Computed values

Task: estimate the r²SCAN result for a vacancy–yttrium defect pair ($\mathrm{V_{O}}$–$\mathrm{Y_{Zr}}$) in monoclinic zirconium oxide (charge state +1, at the O site coordinated by 3 Zr at 2.05–2.16 Å).
Answer: net atomic charge from Bader analysis for one O atom 2.1 Å from the center of the defect -1.32 e, net atomic charge from Bader analysis for one O atom 2.3 Å from the center of the defect -1.32 e, net atomic charge from Bader analysis for one O atom 2.4 Å from the center of the defect -1.36 e, net atomic charge from Bader analysis for one O atom 2.5 Å from the center of the defect -1.37 e, net atomic charge from Bader analysis for one O atom 2.8 Å from the center of the defect -1.34 e and net atomic charge from Bader analysis for one Zr atom 2.8 Å from the center of the defect 2.61 e

Q: What does r²SCAN give for Ba on Hf's site next to interstitial H in monoclinic HfO2 (P21/c) (charge -3, on the O site with 3 Hf at 2.04 to 2.14 Å)?
A: The net atomic charge from Bader analysis for one O atom 1.3 Å from the center of the defect is -1.28 e, the net atomic charge from Bader analysis for one Hf atom 2.1 Å from the center of the defect is 2.56 e, the net atomic charge from Bader analysis for one Hf atom 2.4 Å from the center of the defect is 2.61 e, the net atomic charge from Bader analysis for one O atom 2.7 Å from the center of the defect is -1.28 e, the net atomic charge from Bader analysis for one O atom 2.8 Å from the center of the defect is -1.30 e and the 2-atom average of the O net atomic charge (Bader) at 2.9 Å from the defect center is -1.36 e.

Task: estimate the r2SCAN on r2SCAN+rVV10 geometries result for an O atom (bonded to C, and to Ti of the surface) of intact adsorbed CF3COOH on bare, unpassivated (101) surface of the anatase polymorph of TiO$_2$ (θ = 0.86 nm⁻²).
Answer: O Bader charge (ground state) -1.23 e, q$_{Bader}$(O) with the core hole (hole charge included) -0.71 e and adsorbate Bader electron gain in the core-hole state (overstates charge transfer) 0.17

Task: estimate the r²SCAN result for osmium on the magnesium site ($\mathrm{Os_{Mg}}$) in B1 magnesia (charge 0, atom: O with 5 Mg at 2.05 to 2.10 Å and 1 Os at 2.18 Å, 2.2 Å from the defect).
Answer: net Bader charge on O in the ground state -1.54 e and Δq$_{Bader}$(O) relative to the pristine bulk 0.13 e

Task: estimate the r²SCAN result for a vacancy–tantalum defect pair ($\mathrm{V_{Zr}}$–$\mathrm{Ta_{Hf}}$) in ordered Hf$_{0.5}$Zr$_{0.5}$O$_2$ (Pc) (polar orthorhombic phase, Hf and Zr in alternate (001) planes, charge -1, atom: O with 1 O at 1.49 Å and 1 Hf at 2.12 Å, 1.7 Å from the defect).
Answer: net Bader charge on O in the ground state -0.63 e and Δq$_{Bader}$(O) relative to the pristine bulk 0.69 e

Task: estimate the r2SCAN on r2SCAN+rVV10 geometries result for an O atom (bonded to W; accepting an H bond from O) of intact adsorbed WOCl4 on hydroxylated α-Al$_2$O$_3$(0001) surface with 15.3 bridging OH groups per nm² (θ = 0.73 nm⁻²) (remark: a bond of the surface opens; less sure, as electrons probably drifted into a level that the hole pulls down).
Answer: q$_{Bader}$(O) with the core hole (hole charge included) -0.55 e and adsorbate Bader electron gain in the core-hole state (overstates charge transfer) 0.26

Task: estimate the r2SCAN on r2SCAN+rVV10 geometries result for an O atom (bonded to N, and to Si of the surface) of intact adsorbed N2O on bare β-Si3N4(0001) (coverage 0.67 per nm²) (remark: the surface is metastable, as it has a lower form).
Answer: O Bader charge (ground state) -0.91 e

Q: What does r²SCAN give for Li on Ga's site next to a vacancy of O in beta-Ga2O3 (C2/m) (charge 0, on the O site with 3 Ga at 1.84 to 1.94 Å and the Ga site with 4 O at 1.84 to 1.87 Å)?
A: The 2-atom average of the O net atomic charge (Bader) at 2.1 Å from the defect center is -1.33 e, the net atomic charge from Bader analysis for one O atom 2.4 Å from the center of the defect is -1.33 e, the 4-atom average of the Ga net atomic charge (Bader) at 3.0 Å from the defect center is 1.92 e, the 2-atom average of the O net atomic charge (Bader) at 3.1 Å from the defect center is -1.29 e, the net atomic charge from Bader analysis for one O atom 3.6 Å from the center of the defect is -1.30 e and the 2-atom average of the O net atomic charge (Bader) at 3.7 Å from the defect center is -1.31 e.

Task: estimate the r²SCAN result for a hydrogen–vacancy defect pair ($\mathrm{H_{i}}$–$\mathrm{V_{Ge}}$) in alpha-quartz germanium oxide (charge -3, atom: O with 1 H at 1.06 Å and 1 Ge at 1.72 Å, 1.1 Å from the defect).
Answer: net Bader charge on O in the ground state -1.27 e and Δq$_{Bader}$(O) relative to the pristine bulk -0.01 e

Task: estimate the r²SCAN result for the bound O–vacancy pair, with the vacancy on the C site, in hexagonal vanadium aluminium carbide (P6$_3$/mmc) (O coordinated by 6 V).
Answer: O Bader charge -1.36 e and Bader atomic volume of oxygen 8.6 Å³

Q: What does r2SCAN on r2SCAN+rVV10 geometries give for a surface O atom (bonded to 4 La; 0.9 Å below the adsorbate-free surface's top heavy atom) beside reacted HCl (split into Cl (on La) and H (on O)) on bare hexagonal La$_2$O$_3$(0001) surface (θ = 0.83 nm⁻²) (remark: other products may be lower)?
A: The O Bader charge (ground state) is -1.36 e.

Q: What does r²SCAN give for a vacancy–fluorine defect pair ($\mathrm{V_{O}}$–$\mathrm{F_{O}}$) in tetragonal zirconium orthosilicate (I4$_1$/amd) (defect charge of -1)?
A: The 2-atom average of the O net atomic charge (Bader) at 3.8 Å from the defect center is -1.48 e, the 3-atom average of the O net atomic charge (Bader) at 4.0 Å from the defect center is -1.49 e, the 2-atom average of the O net atomic charge (Bader) at 4.1 Å from the defect center is -1.50 e, the net atomic charge from Bader analysis for one O atom 5.3 Å from the center of the defect is -1.49 e, the net atomic charge from Bader analysis for one O atom 5.4 Å from the center of the defect is -1.49 e and the net atomic charge from Bader analysis for one O atom 5.9 Å from the center of the defect is -1.46 e.

Q: What does r2SCAN on r2SCAN+rVV10 geometries give for a surface O atom (bonded to H and Si, and to Al of the adsorbate; donating an H bond to O; level with the adsorbate-free surface's top heavy atom) beside intact adsorbed AlMe2Cl on α-quartz SiO2(10-10) with 7.6 vicinal silanols per nm² (coverage 0.76 per nm²)?
A: The O Bader charge (ground state) is -1.58 e and the q$_{Bader}$(O) with the core hole (hole charge included) is -0.93 e.

Task: estimate the r2SCAN on r2SCAN+rVV10 geometries result for a surface O atom (bonded to H and 3 Cu; donating an H bond to O, donating an H bond to S; 0.1 Å below the adsorbate-free surface's top heavy atom) beside reacted MeSO3H (split into CH3O3S (on Cu) and H (on O)) on bare, unpassivated (111) Cu$_2$O (θ = 0.81 nm⁻²) (remark: another termination may be more stable; the surface is metastable, as it has a lower form; includes a rearrangement of the slab; other products may be lower).
Answer: O Bader charge (ground state) -1.24 e and q$_{Bader}$(O) with the core hole (hole charge included) -0.83 e

Task: estimate the r2SCAN on r2SCAN+rVV10 geometries result for an O atom (bonded to C and Hf) of intact adsorbed Hf(OEt)4 on clean Mo(110) (θ = 0.65 nm⁻²).
Answer: O Bader charge (ground state) -1.24 e, q$_{Bader}$(O) with the core hole (hole charge included) -0.72 e and adsorbate Bader electron gain in the core-hole state (overstates charge transfer) 0.66

Q: What does r2SCAN on r2SCAN+rVV10 geometries give for an O atom (in C4O4W; bonded to C, and to W of the surface) of the adsorbed product of the step W(CO)5* → W(CO)4* + CO* (earlier: W(CO)6 dissociates at its bond to CO) on clean W(110) (θ = 0.88 nm⁻²) (remark: the product may have lower forms)?
A: The O Bader charge (ground state) is -1.12 e, the q$_{Bader}$(O) with the core hole (hole charge included) is -0.75 e and the adsorbate Bader electron gain in the core-hole state (overstates charge transfer) is 0.85.

Task: estimate the r2SCAN on r2SCAN+rVV10 geometries result for an O atom (in ClMoO2; bonded to Mo; one of 2 alike) of the adsorbed product of the step Ge-H* + MoO2Cl2 → Ge-MoO2Cl* + HCl on hydrogen-terminated germanium (111) with one hydrogen atom on each outermost germanium atom (θ = 0.80 nm⁻²) (remark: the product may have lower forms).
Answer: O Bader charge (ground state) -0.80 e

Task: estimate the r²SCAN result for a vacancy–aluminum defect pair ($\mathrm{V_{O}}$–$\mathrm{Al_{Y}}$) in cubic yttrium(III) oxide (charge state 0, at the Y site coordinated by 6 O at 2.25–2.33 Å).
Answer: net atomic charge from Bader analysis for one O atom 2.4 Å from the center of the defect -1.59 e, net atomic charge from Bader analysis for one O atom 2.6 Å from the center of the defect -1.58 e, 2-atom average of the O net atomic charge (Bader) at 2.7 Å from the defect center -1.44 e, net atomic charge from Bader analysis for one O atom 2.8 Å from the center of the defect -1.58 e, 2-atom average of the Y net atomic charge (Bader) at 2.9 Å from the defect center 2.09 e and net atomic charge from Bader analysis for one Y atom 3.1 Å from the center of the defect 2.05 e

Q: What does r2SCAN on r2SCAN+rVV10 geometries give for an O atom (bonded to C and Si, and to Ni of the surface) of intact adsorbed Si(OEt)4 on bare NiSi(010), in the setting Pnma, whose b is the shortest axis (coverage 0.44 per nm²) (remark: the thin slab distorts; the surface is metastable, as it has a lower form)?
A: The O Bader charge (ground state) is -1.39 e, the q$_{Bader}$(O) with the core hole (hole charge included) is -0.82 e and the adsorbate Bader electron gain in the core-hole state (overstates charge transfer) is 0.32.

Task: estimate the r2SCAN on r2SCAN+rVV10 geometries result for a surface O atom (bonded to H and In, and to Hf of the adsorbate; 0.5 Å above the adsorbate-free surface's top heavy atom) beside reacted Hf(NEtMe)4 (turned into C12H33HfN4 (with H from the slab, on O)) on In$_2$O$_3$(111) (bixbyite, hydroxylated, bridging OH: 3.4 nm⁻²) (θ = 0.56 nm⁻²) (remark: other products may be lower).
Answer: O Bader charge (ground state) -1.30 e and q$_{Bader}$(O) with the core hole (hole charge included) -0.85 e

Task: estimate the r²SCAN result for an additional O atom in a-Ti$_{60}$Ni$_{40}$ (one cell, lowest-energy site, Ti neighbor distances 2.05, 2.07, 2.08, 2.08, 2.20, 2.22 Å) (remark: a learned potential made the glass).
Answer: q$_{Bader}$(O) -1.45 e, approximate V̄_O per atom 1.8 Å³, O-induced change in total cell magnetization -3.78 μ_B and max. displacement u$_{max}$ of the host atoms (reached by Ti) 0.15 Å

Task: estimate the r2SCAN on r2SCAN+rVV10 geometries result for an O atom (bonded to H and P; donating an H bond to O; one of 2 alike) of intact adsorbed BuPO3H2 on Ru(0001)-(2×2) with 0.25 ML of O in hcp sites (θ = 0.57 nm⁻²).
Answer: O Bader charge (ground state) -1.49 e, q$_{Bader}$(O) with the core hole (hole charge included) -0.88 e, adsorbate Bader electron gain in the core-hole state (overstates charge transfer) 0.27 and spread of initial-state O 1s binding-energy shifts over like sites (maximum minus minimum) 0.08 eV

Q: What does r2SCAN on r2SCAN+rVV10 geometries give for an O atom (in CH3O; bonded to C, and to 3 Ta of the surface) of reacted MeOH (split into CH3O (on Ta) and H (on Ta)) on bare θ-TaN(0001), ending in Ta (θ = 1.12 nm⁻²) (remark: the surface is metastable, as it has a lower form; other products may be lower)?
A: The O Bader charge (ground state) is -1.25 e, the q$_{Bader}$(O) with the core hole (hole charge included) is -0.79 e and the adsorbate Bader electron gain in the core-hole state (overstates charge transfer) is 0.42.

Q: What does r2SCAN on r2SCAN+rVV10 geometries give for an O atom (bonded to H and C, and to Ga of the surface) of intact adsorbed iPrOH on bare In0.5Ga0.5As(110) (coverage 0.69 per nm²) (remark: the alloy is an ordered stand-in)?
A: The O Bader charge (ground state) is -1.23 e, the q$_{Bader}$(O) with the core hole (hole charge included) is -0.81 e and the adsorbate Bader electron gain in the core-hole state (overstates charge transfer) is 0.26.

Q: What does GGA-PBEsol give for an additional O atom in a-VN (begun with parallel moments, in one cell, at the most stable site, with nearby atoms V 1.94, V 1.99, V 2.07, V 2.29 Å away) (remark: a most stable site has a host atom moved to another place, and a lower one may have been missed; a learned potential made the glass)?
A: The q$_{Bader}$(O) is -1.18 e, the approximate V̄_O per atom is 2.0 Å³ and the max. displacement u$_{max}$ of the host atoms (reached by N) is 2.30 Å.